Relaxed structures from a DFT study of a Si vacancy near the interface of SiO2 on Si(111)

They can include metastable forms and reference structures, such as a clean host or a free molecule. Learned potentials proposed many of the starting structures, and made any amorphous part.

A periodic cell (H6O85Si181, charge -4), relaxed in r2SCAN:
272
Lattice="11.5491 0 0 0 13.3358 0 -0.2515 0.7446 30.4363" pbc="T T T"
Si 9.4 3.596 0.564
Si 7.53 0.195 0.699
Si 11.377 0.275 0.746
Si 5.541 10.343 0.722
Si 9.521 10.251 0.703
Si 3.679 6.907 0.772
Si 11.511 6.874 0.758
Si 1.771 10.291 0.75
Si 3.658 0.372 0.929
Si 1.817 3.428 0.87
Si 7.528 6.813 0.867
Si 5.409 3.484 1.104
Si 7.515 9.147 1.365
Si 7.503 2.451 1.45
Si 11.29 2.507 1.478
Si 9.531 5.778 1.493
Si 3.68 9.145 1.517
Si 11.427 9.113 1.5
Si 9.47 12.466 1.511
Si 1.825 5.707 1.555
Si 5.567 5.773 1.631
Si 1.748 12.498 1.582
Si 5.592 12.527 1.571
Si 3.508 2.381 2.128
Si 0.031 2.39 3.825
Si 7.566 2.439 3.831
Si 7.569 9.178 3.774
Si 1.822 5.764 3.914
Si 9.55 5.804 3.856
Si 11.432 9.142 3.852
Si 3.745 9.158 3.873
Si 5.618 12.51 3.926
Si 9.529 12.49 3.865
Si 5.643 5.803 3.959
Si 1.789 12.73 3.968
Si 3.445 2.353 4.499
Si 9.559 1.417 4.558
Si 11.428 4.618 4.597
Si 7.613 4.681 4.602
Si 1.818 8.018 4.613
Si 5.674 8.05 4.638
Si 9.487 8.047 4.591
Si 3.647 11.397 4.603
Si 7.58 11.392 4.608
Si 11.503 11.383 4.563
Si 5.614 1.398 4.725
Si 3.734 4.684 4.771
Si 2.129 1.491 6.57
Si 9.635 1.394 6.913
Si -0.048 11.41 6.917
Si 5.812 1.371 7.046
Si -0.032 4.705 6.95
Si 7.665 4.723 6.965
Si 1.862 8.062 6.968
Si 5.731 8.09 6.992
Si 9.561 8.068 6.962
Si 3.784 11.402 6.965
Si 7.65 11.384 6.969
Si 3.808 4.786 7.086
Si 0.111 0.348 7.536
Si 3.832 0.306 7.733
Si 1.903 3.582 7.719
Si 9.592 3.606 7.734
Si -0.057 6.935 7.732
Si 1.853 10.287 7.738
Si 9.59 10.297 7.749
Si 7.742 0.266 7.762
Si 5.749 3.619 7.766
Si 3.804 7.003 7.793
Si 7.645 6.95 7.764
Si 5.715 10.307 7.765
Si 0.009 0.299 9.971
Si 3.816 0.292 10.107
Si 7.693 0.261 10.106
Si 1.89 3.599 10.08
Si 5.771 3.619 10.106
Si 9.595 3.617 10.085
Si -0.031 6.951 10.095
Si 3.809 6.961 10.132
Si 7.658 6.955 10.131
Si 1.862 10.268 10.092
Si 5.735 10.292 10.122
Si 9.597 10.296 10.111
Si -0.037 2.489 10.846
Si 1.883 12.491 10.842
Si 3.837 2.531 10.866
Si 7.692 2.483 10.871
Si 1.892 5.819 10.878
Si 5.728 5.829 10.904
Si 9.601 5.843 10.87
Si -0.053 9.155 10.924
Si 3.798 9.182 10.88
Si 7.673 9.19 10.9
Si 5.752 12.511 10.897
Si 9.633 12.528 10.877
Si -0.033 2.487 13.198
Si 7.707 2.47 13.218
Si 3.854 2.552 13.216
Si 1.911 5.822 13.247
Si 9.618 5.84 13.219
Si 3.796 9.169 13.216
Si 1.86 12.459 13.197
Si 5.724 5.809 13.263
Si -0.069 9.137 13.305
Si 7.677 9.18 13.262
Si 5.74 12.501 13.269
Si 9.569 12.507 13.275
Si 1.933 1.373 13.817
Si 7.703 4.701 13.915
Si 5.737 8.055 13.924
Si 5.763 1.413 13.99
Si -0.012 4.7 13.987
Si 1.904 8.041 14.024
Si -0.075 11.376 14.039
Si 3.803 11.371 13.996
Si 9.626 1.393 14.082
Si 9.548 8.018 14.113
Si 7.645 11.372 14.129
Si 3.809 4.734 14.154
Si 1.975 1.347 16.102
Si 7.735 4.664 16.231
Si 5.731 8.044 16.241
Si 5.762 1.419 16.333
Si 0.017 4.702 16.34
Si 3.77 11.347 16.347
Si 1.92 8.043 16.381
Si 11.408 11.366 16.399
Si 9.651 1.409 16.477
Si 9.507 7.954 16.516
Si 3.811 4.736 16.599
Si 7.579 11.341 16.559
Si 0.112 13.622 17.03
Si 3.852 13.588 17.008
Si 1.858 3.452 17.12
Si 5.839 3.643 17.124
Si 7.481 6.792 17.144
Si -0.002 6.922 17.133
Si 1.799 10.277 17.073
Si 7.654 13.643 17.138
Si 9.656 3.673 17.21
Si 5.593 10.157 17.244
Si 3.89 7.046 17.27
Si 9.516 10.181 17.276
H 3.816 13.621 18.491
O 0.57 13.786 18.635
O 1.57 3 18.719
O 6.938 6.474 18.714
O 1.68 10.312 18.722
O 7.462 0.515 18.782
O 6.167 3.867 18.753
O 9.765 3.888 18.872
O 4.169 7.424 18.897
O 5.292 9.841 18.881
O 9.544 10.008 18.949
Si 1.225 1.636 19.514
Si 0.196 6.809 19.456
Si 6.584 5.167 19.628
Si 4.573 8.711 19.822
H 1.226 5.827 19.872
O 10.284 6.267 20.032
O 0.635 8.267 20.1
Si 1.648 9.545 20.127
Si 9.546 4.816 20.185
O 7.952 11.693 20.185
Si 8.042 13.302 20.16
O 2.557 1.095 20.268
O 9.571 13.77 20.347
Si 8.908 10.402 20.372
O 7.952 4.902 20.458
O 3.178 9.179 20.511
O 0.161 1.915 20.706
O 5.331 5.353 20.669
O 5.559 8.459 21.122
O 8.018 9.237 21.059
O 1.146 10.609 21.238
O 7.232 0.571 21.399
Si 10.685 0.887 21.413
O 10.072 10.733 21.429
O 10.152 4.156 21.521
O 4.774 1.43 21.559
Si 3.172 1.479 21.695
O -0.09 12.898 21.917
Si 6.731 9.13 22.035
Si -0.088 11.284 22.007
O 2.699 2.969 22.142
Si 5.193 5.488 22.272
Si 6.038 0.895 22.395
O 10.056 1.76 22.637
O 1.401 6.803 22.585
O 6.314 10.587 22.607
O 6.642 6.056 22.686
O 3.949 6.429 22.764
O 2.668 13.782 22.85
Si 10.429 3.335 22.863
H 0.62 7.237 22.934
O 5.102 4.084 23.078
O 5.589 12.945 23.233
O 0.412 3.457 23.285
O 7.115 8.371 23.441
O 6.551 1.977 23.467
Si 1.981 3.394 23.537
Si 2.56 6.343 23.621
O 0.007 10.853 23.553
Si 6.041 11.549 23.87
Si 7.019 6.863 24.018
O 9.637 3.967 24.107
O 2.457 4.809 24.093
Si 5.942 3.271 24.194
Si 2.277 0.703 24.409
O 8.419 6.299 24.636
O 2.34 2.293 24.665
O 0.759 13.586 24.663
O 7.182 4.054 24.836
O 4.807 11.05 24.778
O 7.322 11.744 24.855
H 9.863 13.127 24.914
O 2.354 7.16 25.015
Si 0.707 10.595 24.973
O 2.29 10.887 24.952
Si 8.621 4.731 25.075
O 5.785 6.594 25.057
O 0.566 9.032 25.304
O 4.954 2.903 25.416
O 3.318 13.247 25.356
Si 3.547 11.657 25.588
Si 11.12 13.089 25.657
Si 1.445 7.94 26.111
O 0.002 11.564 26.058
Si 7.509 11.944 26.463
O 9.088 4.623 26.611
Si 5.717 6.276 26.658
O 8.918 11.277 26.904
O 7.446 13.504 26.863
O 11.008 0.682 26.952
Si 5.048 3.272 26.997
O 0.309 7.131 26.958
O 5.783 4.72 27.082
O 7.026 7.051 27.147
O 2.445 8.591 27.203
O 6.334 11.18 27.231
O 3.755 11.431 27.173
O 4.337 6.818 27.258
O 5.887 2.12 27.735
O 8.46 2.364 27.739
O 3.612 3.341 27.699
O 10.605 9.362 27.809
O 10.887 3.16 27.894
Si 9.357 3.687 27.919
Si 7.266 1.328 27.985
O 1.555 1.828 28.028
Si 4.997 10.822 28.036
Si -0.042 1.674 28.124
O 9.438 7.04 28.101
Si 10.881 7.772 28.104
Si 3.72 8.067 28.067
O 4.843 9.219 28.091
Si 9.286 10.266 28.122
Si 7.94 7.617 28.326
O 8.047 9.228 28.271
Si 2.673 2.677 28.842
O 9.033 4.424 29.314
O 7.283 0.735 29.472
O 11.044 1.02 29.512
O -0.008 7.579 29.547
O 3.323 7.622 29.543
O 9.429 11.114 29.475
O 5.072 11.393 29.523
O 1.978 3.858 29.708
O 7.204 7.204 29.677
H 1.541 10.99 29.687
O 3.485 1.627 29.769
H 4.828 4.173 30.081

A periodic cell (H6O85Si181, charge -4), relaxed in r2SCAN:
272
Lattice="11.5491 0 0 0 13.3358 0 -0.2515 0.7446 30.4363" pbc="T T T"
Si 9.399 3.576 0.567
Si 7.53 0.183 0.695
Si 11.377 0.257 0.731
Si 1.774 10.249 0.712
Si 9.523 10.237 0.702
Si 5.544 10.327 0.719
Si 3.679 6.886 0.772
Si 11.509 6.856 0.76
Si 3.661 0.35 0.908
Si 1.815 3.41 0.872
Si 7.524 6.794 0.87
Si 5.4 3.463 1.114
Si 7.517 9.13 1.363
Si 7.498 2.436 1.453
Si 11.291 2.486 1.484
Si 9.529 5.76 1.493
Si 3.683 9.125 1.511
Si 11.429 9.097 1.496
Si 1.755 12.458 1.519
Si 9.47 12.453 1.506
Si 1.823 5.69 1.558
Si 5.563 5.752 1.637
Si 5.595 12.511 1.566
Si 3.495 2.346 2.13
Si 0.011 2.388 3.837
Si 7.551 2.432 3.833
Si 7.567 9.163 3.772
Si 11.443 9.151 3.849
Si 1.819 5.75 3.917
Si 9.545 5.804 3.856
Si 3.748 9.145 3.868
Si 5.63 12.497 3.92
Si 9.537 12.485 3.86
Si 1.83 12.733 3.889
Si 5.622 5.775 3.967
Si 3.401 2.277 4.504
Si -0.017 11.405 4.544
Si 9.543 1.41 4.559
Si 11.419 4.617 4.6
Si 7.607 4.676 4.603
Si 1.82 8.009 4.61
Si 5.671 8.03 4.636
Si 9.495 8.052 4.587
Si 3.655 11.387 4.585
Si 7.589 11.381 4.603
Si 5.6 1.383 4.725
Si 3.711 4.634 4.776
Si 2.127 1.537 6.637
Si 9.632 1.401 6.912
Si -0.035 11.423 6.901
Si 5.814 1.375 7.045
Si -0.039 4.716 6.954
Si 7.663 4.729 6.965
Si 1.865 8.067 6.965
Si 5.731 8.096 6.989
Si 9.564 8.077 6.958
Si 3.783 11.413 6.951
Si 7.654 11.388 6.964
Si 3.809 4.791 7.087
Si 0.11 0.361 7.533
Si 3.837 0.312 7.742
Si 9.589 3.613 7.737
Si -0.056 6.946 7.732
Si 1.857 10.294 7.733
Si 9.599 10.309 7.739
Si 7.743 0.268 7.762
Si 1.899 3.62 7.752
Si 5.749 3.623 7.768
Si 3.806 7.008 7.791
Si 7.647 6.958 7.762
Si 5.715 10.317 7.757
Si 0.018 0.308 9.971
Si 3.821 0.296 10.114
Si 7.696 0.267 10.107
Si 1.892 3.614 10.105
Si 5.774 3.624 10.107
Si 9.596 3.623 10.088
Si -0.028 6.959 10.096
Si 3.813 6.967 10.13
Si 7.661 6.962 10.129
Si 1.866 10.274 10.088
Si 5.737 10.3 10.116
Si 9.604 10.304 10.104
Si 1.887 12.496 10.844
Si -0.036 2.496 10.851
Si 3.841 2.537 10.871
Si 7.694 2.487 10.873
Si 1.895 5.834 10.888
Si 5.732 5.836 10.903
Si 9.603 5.85 10.87
Si -0.049 9.162 10.921
Si 3.802 9.189 10.876
Si 7.678 9.198 10.893
Si 5.757 12.516 10.9
Si 9.637 12.534 10.872
Si -0.031 2.492 13.202
Si 7.71 2.475 13.219
Si 3.859 2.558 13.22
Si 9.622 5.846 13.219
Si 3.8 9.175 13.213
Si 1.863 12.464 13.199
Si 1.915 5.832 13.254
Si 5.728 5.815 13.262
Si -0.065 9.144 13.303
Si 7.682 9.187 13.256
Si 5.744 12.506 13.27
Si 9.574 12.514 13.272
Si 1.937 1.379 13.818
Si 7.707 4.707 13.913
Si 5.742 8.062 13.919
Si 5.767 1.418 13.992
Si -0.009 4.706 13.988
Si 1.907 8.05 14.026
Si -0.071 11.381 14.038
Si 3.807 11.375 13.996
Si 9.629 1.398 14.082
Si 9.552 8.024 14.11
Si 7.65 11.378 14.125
Si 3.813 4.741 14.155
Si 1.979 1.351 16.103
Si 7.739 4.669 16.229
Si 5.735 8.049 16.236
Si 5.767 1.423 16.335
Si 0.021 4.706 16.34
Si 3.774 11.351 16.348
Si 1.924 8.05 16.382
Si 11.412 11.371 16.399
Si 9.655 1.413 16.477
Si 9.51 7.959 16.513
Si 3.815 4.74 16.599
Si 7.585 11.345 16.556
Si 0.116 13.626 17.029
Si 3.856 13.591 17.008
Si 1.862 3.456 17.121
Si 5.843 3.647 17.123
Si 7.485 6.797 17.14
Si 0.001 6.926 17.132
Si 1.802 10.283 17.075
Si 7.659 13.647 17.139
Si 9.66 3.677 17.209
Si 5.598 10.16 17.241
Si 3.894 7.051 17.266
Si 9.52 10.185 17.274
H 3.82 13.624 18.491
O 0.572 13.79 18.636
O 1.573 3.003 18.72
O 6.941 6.48 18.71
O 1.679 10.318 18.724
O 7.47 0.516 18.783
O 6.173 3.873 18.752
O 9.768 3.89 18.871
O 4.174 7.427 18.893
O 5.301 9.843 18.878
O 9.546 10.01 18.947
Si 1.229 1.638 19.514
Si 0.204 6.811 19.454
Si 6.588 5.174 19.625
Si 4.58 8.714 19.818
H 1.236 5.83 19.866
O 10.294 6.266 20.036
O 0.642 8.268 20.1
Si 1.654 9.548 20.128
Si 9.55 4.818 20.185
O 7.959 11.695 20.189
Si 8.048 13.304 20.162
O 2.562 1.096 20.266
Si 8.913 10.402 20.371
O 9.576 13.774 20.352
O 7.956 4.911 20.455
O 3.186 9.184 20.506
O 0.168 1.915 20.709
O 5.334 5.36 20.665
O 5.565 8.457 21.118
O 8.023 9.237 21.059
O 1.154 10.608 21.242
O 7.237 0.573 21.399
Si 10.692 0.887 21.416
O 10.08 10.729 21.426
O 10.147 4.152 21.522
O 4.777 1.427 21.558
Si 3.176 1.476 21.694
O -0.086 12.895 21.917
Si 6.735 9.128 22.033
Si -0.083 11.281 22.009
O 2.702 2.964 22.146
Si 5.196 5.49 22.268
Si 6.041 0.893 22.395
O 10.069 1.759 22.644
O 1.404 6.786 22.582
O 6.313 10.584 22.604
O 6.645 6.056 22.685
O 3.951 6.428 22.764
O 2.672 13.777 22.848
Si 10.433 3.336 22.866
H 0.606 7.189 22.929
O 5.108 4.081 23.067
O 5.593 12.942 23.231
O 0.416 3.475 23.283
O 7.118 8.37 23.44
O 6.551 1.973 23.469
Si 1.984 3.392 23.54
Si 2.563 6.335 23.623
O 0.008 10.848 23.554
Si 6.042 11.544 23.868
Si 7.021 6.862 24.017
O 9.639 3.964 24.11
O 2.473 4.801 24.1
Si 5.941 3.271 24.189
Si 2.273 0.695 24.405
O 8.42 6.297 24.635
O 2.329 2.285 24.665
O 0.756 13.572 24.652
O 7.181 4.053 24.833
O 4.805 11.047 24.774
O 7.322 11.736 24.854
H 9.86 13.115 24.911
O 2.349 7.154 25.014
Si 0.706 10.587 24.975
O 2.289 10.876 24.954
Si 8.62 4.729 25.076
O 5.787 6.593 25.055
O 0.561 9.026 25.308
O 4.948 2.908 25.407
O 3.313 13.24 25.355
Si 3.545 11.651 25.587
Si 11.119 13.082 25.651
Si 1.439 7.931 26.112
O 0.002 11.559 26.059
Si 7.508 11.932 26.462
O 9.081 4.62 26.613
Si 5.716 6.272 26.655
O 11.01 0.684 26.939
O 8.915 11.263 26.903
O 7.444 13.491 26.862
Si 5.046 3.269 26.99
O 0.303 7.12 26.956
O 5.782 4.716 27.079
O 7.024 7.048 27.147
O 2.438 8.579 27.207
O 6.333 11.164 27.227
O 3.756 11.425 27.172
O 4.335 6.812 27.252
O 5.889 2.116 27.721
O 8.464 2.353 27.731
O 3.609 3.336 27.691
O 10.601 9.35 27.811
O 10.889 3.16 27.883
Si 9.356 3.679 27.917
Si 7.266 1.322 27.979
O 1.554 1.817 28.034
Si 4.996 10.812 28.035
Si -0.045 1.673 28.116
O 9.434 7.029 28.108
Si 10.878 7.76 28.106
Si 3.715 8.055 28.068
O 4.836 9.21 28.095
Si 9.284 10.255 28.125
Si 7.936 7.607 28.331
O 8.044 9.218 28.281
Si 2.676 2.67 28.838
O 9.032 4.406 29.317
O 7.279 0.733 29.468
O 11.022 1.022 29.5
O -0.008 7.566 29.548
O 3.323 7.602 29.543
O 9.429 11.106 29.474
O 5.075 11.385 29.521
O 1.979 3.846 29.709
O 7.196 7.188 29.678
H 1.547 10.906 29.651
O 3.505 1.625 29.755
H 4.813 4.152 30.092

A periodic cell (H6O85Si181, charge -4), relaxed in r2SCAN:
272
Lattice="11.5491 0 0 0 13.3358 0 -0.2515 0.7446 30.4363" pbc="T T T"
Si 9.524 3.686 0.569
Si 7.589 0.249 0.682
Si 11.444 0.335 0.704
Si 9.568 10.321 0.709
Si 5.577 10.399 0.739
Si 3.727 0.464 0.801
Si 1.935 3.48 0.754
Si 5.637 3.67 0.833
Si 0.035 6.996 0.783
Si 3.723 7.03 0.791
Si 7.602 6.921 0.879
Si 1.823 10.532 0.938
Si 7.62 2.529 1.402
Si 11.417 2.55 1.435
Si 7.566 9.227 1.386
Si 1.882 5.759 1.501
Si 9.604 5.869 1.497
Si 9.533 12.535 1.507
Si 5.629 12.595 1.534
Si 5.634 5.889 1.603
Si 11.491 9.245 1.553
Si 3.699 9.267 1.588
Si 3.808 2.554 1.793
Si 1.812 12.792 1.752
Si 0.057 2.232 3.796
Si 7.624 2.518 3.8
Si 7.591 9.14 3.79
Si 1.863 5.766 3.87
Si 5.605 5.831 3.937
Si 9.638 5.781 3.856
Si 3.696 9.344 3.936
Si 11.487 9.309 3.907
Si 5.652 12.522 3.899
Si 9.524 12.479 3.873
Si 3.578 2.252 4.067
Si 1.795 0.241 4.256
Si 5.697 1.414 4.639
Si 9.54 1.388 4.581
Si -0.019 4.528 4.603
Si 7.626 4.752 4.589
Si 1.824 8.053 4.612
Si 5.623 8.11 4.637
Si 9.574 8.067 4.6
Si 7.584 11.356 4.601
Si 0.048 11.63 4.622
Si 3.731 4.571 4.681
Si 3.583 11.672 4.678
Si 1.829 1.164 6.768
Si 5.697 1.337 6.995
Si 9.553 1.34 6.955
Si -0.053 4.637 6.956
Si 3.739 4.651 7.012
Si 7.625 4.687 6.954
Si 1.838 8.025 6.966
Si 5.687 8.032 6.991
Si 9.536 8.011 6.969
Si 7.611 11.336 6.968
Si 3.772 11.377 7.007
Si 11.435 11.367 6.961
Si 1.832 3.417 7.67
Si 5.703 3.567 7.745
Si 9.545 3.565 7.734
Si 11.476 6.881 7.732
Si 1.819 10.254 7.742
Si 3.744 0.249 7.801
Si 7.627 0.227 7.755
Si 11.467 0.227 7.789
Si 3.753 6.892 7.751
Si 7.609 6.904 7.762
Si 5.685 10.247 7.781
Si 9.54 10.232 7.764
Si 1.849 3.52 10.046
Si 5.728 3.568 10.094
Si 9.555 3.572 10.089
Si -0.058 6.894 10.098
Si 3.774 6.895 10.101
Si 7.62 6.908 10.134
Si 1.826 10.216 10.098
Si 5.703 10.243 10.136
Si 9.55 10.234 10.131
Si 7.628 13.547 10.111
Si 11.442 13.554 10.141
Si 3.776 13.578 10.161
Si -0.082 2.45 10.877
Si 7.648 2.435 10.87
Si 3.796 2.487 10.879
Si 1.865 5.751 10.863
Si 5.691 5.776 10.898
Si 9.564 5.797 10.873
Si -0.088 9.101 10.929
Si 3.764 9.12 10.866
Si 7.632 9.134 10.923
Si 1.833 12.432 10.879
Si 5.706 12.458 10.933
Si 9.524 12.443 10.957
Si 7.67 2.427 13.221
Si -0.068 2.456 13.222
Si 3.822 2.517 13.228
Si 1.883 5.768 13.24
Si 9.586 5.8 13.224
Si 3.765 9.113 13.207
Si 1.827 12.409 13.225
Si 5.693 5.766 13.262
Si -0.099 9.093 13.311
Si 7.645 9.137 13.284
Si 5.708 12.453 13.297
Si 9.503 12.45 13.334
Si 1.902 1.333 13.827
Si 7.671 4.658 13.918
Si 5.704 8.008 13.937
Si 5.728 1.372 14
Si -0.044 4.667 14.004
Si 1.871 7.986 14.019
Si 3.771 11.316 14.001
Si 9.59 1.354 14.095
Si 9.52 7.974 14.124
Si -0.114 11.331 14.055
Si 3.781 4.697 14.168
Si 7.596 11.322 14.182
Si 1.953 1.314 16.112
Si 7.71 4.629 16.236
Si 5.737 1.387 16.344
Si 5.709 8.01 16.256
Si 3.752 11.306 16.348
Si -0.003 4.675 16.354
Si 1.904 8.002 16.38
Si 11.387 11.332 16.415
Si 9.63 1.378 16.489
Si 9.491 7.916 16.523
Si 3.79 4.709 16.615
Si 7.558 11.301 16.605
Si 3.829 13.547 17.011
Si 0.093 13.59 17.046
Si 1.838 3.422 17.127
Si 5.817 3.612 17.141
Si 7.468 6.761 17.146
Si -0.016 6.892 17.148
Si 1.783 10.239 17.068
Si 7.633 13.615 17.146
Si 9.634 3.644 17.217
Si 3.871 7.02 17.295
Si 5.569 10.123 17.262
Si 9.505 10.138 17.297
H 3.789 13.568 18.494
O 1.551 2.976 18.725
O 6.936 6.446 18.72
O 1.676 10.268 18.716
O 0.555 13.759 18.651
O 7.45 0.514 18.787
O 6.143 3.846 18.769
O 9.741 3.87 18.877
O 4.15 7.408 18.922
O 5.256 9.827 18.897
O 9.566 9.946 18.969
Si 1.214 1.613 19.524
Si 0.169 6.796 19.471
Si 6.573 5.146 19.638
Si 4.546 8.701 19.846
H 1.191 5.813 19.906
O 10.247 6.26 20.028
O 0.603 8.255 20.115
Si 1.624 9.526 20.132
O 7.973 11.667 20.128
Si 8.042 13.276 20.148
Si 9.528 4.801 20.189
O 2.553 1.08 20.272
Si 8.912 10.376 20.373
O 9.561 13.767 20.356
O 7.935 4.871 20.476
O 3.148 9.157 20.536
O 0.155 1.899 20.718
O 5.327 5.36 20.678
O 5.536 8.484 21.15
O 8.001 9.235 21.069
O 1.123 10.619 21.214
Si 10.668 0.886 21.428
O 10.055 10.726 21.449
O 7.218 13.826 21.398
O 10.159 4.153 21.517
O 4.781 1.424 21.551
Si 3.179 1.475 21.692
O -0.114 12.895 21.94
Si -0.1 11.281 22.011
O 2.716 2.971 22.129
Si 6.715 9.162 22.05
Si 5.198 5.511 22.28
Si 6.05 0.9 22.388
O 10.039 1.769 22.645
O 1.403 6.861 22.618
O 6.325 10.637 22.608
O 6.638 6.098 22.695
O 3.951 6.448 22.767
Si 10.436 3.34 22.865
O 2.675 13.787 22.854
H 0.643 7.316 22.986
O 5.115 4.109 23.087
O 0.425 3.431 23.27
O 5.59 12.996 23.289
O 6.621 2.025 23.383
Si 1.994 3.397 23.522
O 7.095 8.415 23.462
O 0.03 10.838 23.55
Si 2.567 6.361 23.629
Si 6.06 11.586 23.886
Si 7.017 6.902 24.028
O 9.673 4.01 24.108
O 2.448 4.821 24.069
Si 5.994 3.281 24.16
Si 2.292 0.718 24.414
O 8.427 6.341 24.626
O 2.369 2.31 24.657
O 0.772 13.611 24.672
O 7.217 4.081 24.815
O 4.838 11.067 24.801
H 9.886 13.083 24.845
O 2.32 10.902 24.945
O 7.348 11.786 24.86
O 2.398 7.151 25.042
Si 0.74 10.596 24.968
Si 8.646 4.775 25.067
O 5.797 6.64 25.084
O 0.616 9.032 25.298
O 5.027 2.841 25.37
O 3.333 13.264 25.363
Si 3.568 11.676 25.597
Si 11.119 13.08 25.628
O 0.029 11.568 26.045
Si 1.501 7.959 26.125
Si 7.551 12.03 26.46
O 9.115 4.686 26.605
Si 5.741 6.274 26.675
O 7.526 13.6 26.827
O 10.933 0.672 26.917
Si 5.06 3.25 26.943
O 8.954 11.355 26.904
O 5.781 4.702 27.026
O 0.371 7.175 27
O 7.077 6.99 27.182
O 2.518 8.633 27.184
O 3.774 11.455 27.182
O 4.384 6.819 27.33
O 6.367 11.322 27.265
O 3.594 3.334 27.573
O 5.872 2.117 27.738
O 8.422 2.486 27.786
O 10.895 3.161 27.828
O 10.633 9.421 27.772
O 1.538 1.81 27.892
Si 9.396 3.753 27.913
Si 7.284 1.383 27.982
O 4.946 9.253 27.988
Si 5.038 10.864 28.027
Si -0.055 1.669 28.058
O 9.495 7.093 28.115
Si 10.926 7.846 28.113
Si 3.794 8.129 28.059
Si 9.306 10.308 28.096
O 8.066 9.26 28.17
Si 7.986 7.652 28.313
Si 2.656 2.658 28.707
O 9.18 4.505 29.322
O 7.322 0.756 29.457
O 11.078 1.038 29.472
O 9.438 11.11 29.476
O 5.07 11.364 29.537
O 3.479 1.588 29.601
O 1.961 3.848 29.571
O 0.028 7.722 29.567
O 3.384 7.804 29.561
O 7.28 7.295 29.694
H 5.234 4.436 29.781
H 1.583 11.377 29.877
